Simulation summary

Formula  Space group  Functional  Crystal density [g cm⁻³]
GeAsTe  R-3m, no. 166  r²SCANh  5.77